Sc on Hf's site next to Ti on Hf's site in HfO2 (space group Pca21) (charge 0, spin 1/2, about C1 symmetry, nucleus: Sc with 7 O at 2.05 to 2.38 Å, part of the defect, 2.38 Å from the atom with the most spin) was studied in HSE (remark: not checked against measurements; a lower, rearranged state exists; the electron may be partly the host's own), where its quadrupole coupling eQVzz/h of ⁴⁵Sc equals -25.2 MHz and its field-gradient asymmetry η equals 0.23. Within rev-vdW-DF2//r2SCAN+rVV10, the reaction O-H* + TiCl4 → O-TiCl3* + HCl (first ligand exchange) on hydroxylated MgO(111), with 13.1 bridging OH per nm² (0.91 nm² cell) (remark: not checked against measurements) is found to have an adsorption energy before reaction (negative if bound) of -1.17 eV, a reaction energy (from the separated reactants to the separated products) of -1.48 eV, a reaction energy (from the separated reactants to the adsorbed products, before desorption) of -1.90 eV and a desorption energy of the gaseous product of 0.43 eV.